* hydroxylated m-HfO<sub>2</sub>(-111) with terminal and bridging OH coverages of 2.3 and 2.3 nm⁻², surface O atom (bonded to 3 Hf, and to Mo of the adsorbate; 1.1 Å below the adsorbate-free surface's top heavy atom) beside the adsorbed product of the step O-H* + MoF6 → O-MoF5* + HF, adsorbate coverage of 0.76 per nm²: r²SCAN+rVV10 (remark: the product may have lower forms) min. O-Hf bond distance 2.15 Å, d<sub>max</sub>(O–Hf) 2.50 Å, distance from surface O to the bonded Mo atom of the adsorbate 2.03 Å